[RPBE//rev-vdW-DF2] *CH₃NC(CH₃)NCH₂ + *O → *CH₃NC(CH₃)NCH + *OH on Ru(101̄1) (remark: not checked against measurements): reaction energy relative to isolated adsorbed species, without coadsorbate interactions = 0.06 eV
[r²SCAN] sulfur at the coincidence interface joining Ir(111) to bcc Ta(110), substituting on the most compressed Ir site, one solute atom per 0.77 nm², matched at 6:5 surface cells, rotated by 19.5°, Ta strained by 0.8% and -1.3% (remark: not checked against measurements; an idealized interface, with no sites tried inside the Ta): impurity segregation energy with respect to the substitutional position in bulk Ir (negative = attractive) = -0.60 eV
[r²SCAN+rVV10] Ti-site-substituted SrTiO₃ in the perovskite structure (1 Zr per 4 f.u.), (110) film at 0% biaxial strain, space group P1 (remark: not checked against measurements; for one orientation of the dopants): mean distance between strontium and its coordinating neighbours = 2.730 Å, minimum first-shell bond length R_min of Sr = 2.534 Å, effective co-ordination number of strontium = 10.5, greatest distance of any Sr atom from its ideal site = 0.12 Å, mean distance between zirconium and its coordinating neighbours = 2.066 Å, minimum first-shell bond length R_min of Zr = 2.049 Å
[RPBE-D3//r²SCAN+rVV10] CF2 adsorbed on α-cristobalite SiO2(101) with 4.9 F per nm², coverage 0.61 per nm², reacted: CF3 (with F from the surface, on Si) (remark: not checked against measurements; other products may be lower): energy change on reactive adsorption of the gas-phase molecule (negative if exothermic) = -0.64 eV
[r²SCAN+rVV10] Si₀.₅Ge₀.₅(100)-(2×1) with its dimer atoms each bearing one Cl, etch step (*Ge)(*GeCl)(*Si)SiCl + HCl(g) → (*GeCl)(*Si)SiCl2 + *GeH (HCl breaking the Si-Ge back bond), 1.22 nm² cell (remark: one random arrangement of the alloy): r(Si–Cl) for the newly formed bond, product = 2.05 Å, r(Ge–H) for the newly formed bond, product = 1.54 Å
[LAK on r²SCAN geometries] amorphous mixed oxide of indium, gallium and zinc in the atomic proportions 4:2:3, Ga atom (bonded to 4 O; 3.03 Å from the defect) at an O vacancy holding two H (charge 0; as two H on metals; the missing O was bonded to 3 In; nearest metals In at 2.0 Å, In at 2.2 Å, In at 2.3 Å, Ga at 3.0 Å and Zn at 3.1 Å) (remark: such values missed their lab check; a learned potential made the glass): NQCC C_Q for Ga-71 = 8.2 MHz
[r²SCAN] monoclinic ZrO₂ in P2₁/c, Pt_Zr, in its lowest form at each charge (remark: not checked against measurements): trap level E_t − E_v (0/-2) = 2.23 eV, dε(0/-2)/dP, referenced to the VBM = 16 meV/GPa, pressure coefficient of E_C − ε(0/-2) = -16 meV/GPa
[scalar-relativistic r²SCAN] isolated neutral He–B diatomic system, lowest electronic state found: HOMO eigenvalue at an interatomic distance of 0.05 Å = -9.14 eV, HOMO eigenvalue at an interatomic distance of 0.07 Å = -9.23 eV, HOMO eigenvalue at an interatomic distance of 0.1 Å = -9.24 eV, HOMO eigenvalue at an interatomic distance of 0.125 Å = -8.35 eV, HOMO eigenvalue at an interatomic distance of 0.15 Å = -8.01 eV, HOMO eigenvalue at an interatomic distance of 0.2 Å = -7.40 eV
[HSE06] BN in F-43m, Mo on B's site: most positive stable charge = 2 e, lowest stable net charge = -1 e
[ωB97M-V//ωB97X-D3(BJ)] gas-phase electron-impact dissociative ionization SiHClBr₂ + e⁻ → Cl⁺ + SiHBr₂ + 2e⁻ (remark: not checked against measurements): thermodynamic threshold energy at 0 K = 17.66 eV
[rev-vdW-DF2] dissociation of adsorbed cyclo[C(CH₂CH₃)(SiCl₃)CHCHCHCH] into adsorbed EtCp and SiCl₃ on the Ru/Si-terminated (110) surface of CsCl-type RuSi (remark: a much lower path may exist): C-Si separation at the saddle point for the dissociating bond = 2.48 Å, transition-state imaginary-mode wavenumber with immobile slab atoms, sign dropped = 127 cm⁻¹, q_ads(TS), net Bader charge = -0.59 e, ZPE correction to the forward barrier = -0.11 eV
[LAK] tetragonal LiRhSn₄ in I4/mcm, r2SCAN structure: specific Sharvin conductance, (001) plane = 0.302 ×10¹⁵ S/m², specific Sharvin conductance, (100) plane = 0.137 ×10¹⁵ S/m², specific Sharvin conductance, (110) plane = 0.137 ×10¹⁵ S/m², specific Sharvin conductance, (101) plane = 0.213 ×10¹⁵ S/m², specific Sharvin conductance, (111) plane = 0.191 ×10¹⁵ S/m²
[PBEsol on r²SCAN geometries] ZnO in P63mc, inclusion of four cubically stacked layers on (0001), both faces together: potential energy offset for electrons across the fault, cation-face side minus anion-face side = -0.286 eV
[HSE06] Cl on O's site in amorphous In-Zn oxide (In:Zn = 1:2), mean over sites, Fermi level at the conduction band minimum, against ½Cl2 and ½O2 (remark: a learned potential made the glass; not checked against measurements; some of its traps are shallow in r2SCAN, and may ionise in a larger cell): charged-state formation energy (q = -1) = 2.87 eV
[rev-vdW-DF2] Zn(C₂H₅)₂ adsorbed on C₂H₅-precovered Mo(110) with 3.6 C₂H₅ per nm², 1.12 nm² cell (remark: the layer rearranges into a higher form than its reference, and a lower one may exist; an adsorbed state may be short-lived): Bader charge on the adsorbate (net) = -0.51 e, adsorption-induced work function change = 0.25 eV, highest adsorbate normal-mode frequency (harmonic approximation) = 2999 cm⁻¹
[r²SCAN+rVV10] AlMe3 adsorbed on bare bixbyite Y2O3(111), coverage 0.52 per nm², intact: surface preparation energy (distortion to the adsorption geometry) = 0.33 eV, deformation energy of the adsorbate = 0.71 eV, ΔE_int of the deformed adsorbate and slab = -3.97 eV, nonlocal dispersion component of E_ads = -0.37 eV
[DD-RSH-CAM] zinc-blende ZnSe in F4̄3m, F_Se: d_min(F–Zn), q = +1 = 2.00 Å, F displacement from the ideal lattice site, charge state +1 = 0.61 Å, d_min(F–Zn), q = -1 = 1.94 Å, F displacement from the ideal lattice site, charge state -1 = 1.15 Å
[r²SCAN] amorphous mixed oxide of indium, gallium and zinc in the atomic proportions 5:1:3, 14 O atoms (those within 4 Å of the defect) at an O vacancy (charge 0; the missing O was bonded to 1 Ga and 2 Zn; nearest metals Ga at 1.6 Å, Zn at 1.7 Å, Zn at 1.8 Å, In at 3.0 Å and Ga at 3.4 Å) (remark: not checked against measurements; a learned potential made the glass): mean initial-state O 1s core-level shift (CLS) in binding energy vs. the same atoms without the defect = -0.04 eV
[r²SCAN+rVV10] (110) face of rutile TiO₂ without adsorbates, ligand transfer O* + NbF5 → O-NbF4* + F*, which hands F to a top Ti atom (originally bonded to 5 O), 1.15 nm² cell (remark: sensitive to the slab's thickness): Bader charge of the reacting Ti atom at the transition state = 2.40 e, Bader charge of the reacting O atom at the transition state = -1.20 e, Bader charge of the reacting Nb atom at the transition state = 3.06 e, Bader charge of the reacting F atom at the transition state = -0.66 e
[RPBE//r²SCAN+rVV10] H-covered Si(111), neutral Sn atom on Si's site, 1.15 nm² cell (remark: r2SCAN+rVV10 missed its lab check): segregation energy from the eighth atomic layer to the top atomic layer (negative if favourable) = 0.09 eV, segregation energy from the eighth atomic layer to the second atomic layer (negative if favourable) = -0.04 eV, segregation energy from the eighth atomic layer to the third atomic layer (negative if favourable) = -0.09 eV, segregation energy from the eighth atomic layer to the fourth atomic layer (negative if favourable) = -0.02 eV
[RPA@PBEsol//r²SCAN+rVV10] HfCl₄ on an otherwise clean Ta(110) surface, coverage 0.81 per nm², intact (remark: not checked against measurements; partly dissociated, with a bond stretched by over 18%): energy of adsorption, negative when adsorption is favorable = -2.86 eV
[ωB97M-V//PBE0-D3(BJ)] gaseous NiBr: ground-state spin multiplicity = 2
[optB88-vdW//rev-vdW-DF2] Hacac on Ir(211), Hacac: acetylacetone (enol) (remark: the same calculation in rev-vdW-DF2 missed its lab check): E_ad (negative = bound) = -2.27 eV, formation energy referenced to gas-phase CH₄, H₂O and H₂ = 2.96 eV
[rev-vdW-DF2] Ir(EtCp)(cod) adsorbed on Si-terminated IrSi(011) (axes b < a < c), cod: 1,5-cyclooctadiene (remark: this method missed its lab check): E_ad (negative = bound) = -1.38 eV, formation energy w.r.t. Ir(s) + CH₄(g) + H₂(g) = 14.01 eV
[r²SCAN + one-dimensional multiphonon theory with HSE06 coupling] diamond cubic Si, Re_Si, net spin 2 μB at charge +1 and 1 μB at charge 0 (remark: one charge would lose its carrier to a band; other routes probably dominate; such values missed their lab check badly, and real capture can be far faster): direct NMP hole capture cross section, 300 K, charge state 0 = 7.4e-24 cm²
[r²SCAN ΔSCF] amorphous GaZnO_x (Ga/Zn = 1/5), Ga atom (with a share of the trapped electrons; neighbours O at 1.90, 1.93 and 1.97 Å; nearest metal Zn at 2.41 Å; 2.93 Å from the defect) at an O vacancy holding one H (charge -1; as H on metal; the missing O was bonded to 1 Ga and 2 Zn; nearest metals Zn at 1.8 Å, Zn at 2.1 Å, Zn at 2.7 Å, Zn at 2.7 Å and Ga at 2.9 Å) (remark: not checked against measurements; a learned potential made the glass; metals trap two of the electrons, and in HSE06 such forms are almost never as stable as charge +1; without the cell's charged background, about 0.2 eV higher per unit of positive charge): Ga 2p XPS binding energy shift vs. the mean over Ga atoms in the defect-free film = -0.37 eV
[CCSD(T)//ωB97X-D3(BJ)] formation of the SiH₃⁺/H⁻ ion pair in electron collisions with free SiH₄ molecules (remark: not checked against measurements): thermodynamic threshold energy at 0 K = 11.27 eV
[binary-encounter-Bethe (BEB) theory on Hartree-Fock orbitals with an ωB97M-V threshold] gaseous Ta(allyl)Cl4, name: (allyl)tetrachlorotantalum (remark: not checked against measurements; Hartree-Fock's electronic state may differ from DFT's): maximum total electron ionization cross section σ_max = 22.6 Å², electron energy at the peak of the ionisation cross section = 73 eV
[r²SCAN ΔSCF] InGaZnO₄ (amorphous, low density, 4.75 g/cm³), O atom (neighbours Ga at 1.83 Å (which has 4 O), Zn at 2.00 Å (4 O), In at 2.08 Å (5 O)), defect-free, quenched sample 1 (remark: not checked against measurements; a learned potential made the glass): O 1s XPS binding energy shift vs. the mean over O atoms in the defect-free film = -0.33 eV
[HISS] O vacancy that has trapped two H in amorphous In–Ga–Zn oxide of composition In:Ga:Zn = 1:1:2 (remark: a learned potential made the glass; not checked against measurements): std. dev. of ΔE_r per H over sites, vacancy filled from H₂ gas, charge 0 when empty and 0 when filled, Fermi level at the conduction band minimum = 0.25 eV, std. dev. of ΔE_r per H over sites, vacancy filled from H₂ gas, charge +2 when empty and 0 when filled, Fermi level at the conduction band minimum = 0.30 eV
[r²SCAN] amorphous form of Ga₂O₃, Ga atom (bonded to 4 O; to 5 O without the defect; 2.30 Å from the defect) at an O vacancy (charge 0; the missing O was bonded to 3 Ga; nearest metals Ga at 1.4 Å, Ga at 1.5 Å, Ga at 2.3 Å, Ga at 3.2 Å and Ga at 3.6 Å) (remark: not checked against measurements; a learned potential made the glass; with the core hole its sign may differ): Ga 1s binding energy shift in the initial-state approximation, relative to the Ga mean in the pristine film = -0.56 eV, initial-state Ga 1s core-level binding energy shift relative to the same atom in the defect-free structure = -0.01 eV
[r²SCAN] C54 TiSi₂, In_Ti–V_Ti, in the lowest form on its migration path (remark: a rival form or path lies close; not checked against measurements): relaxation volume ΔV_rel = 7.6 Å3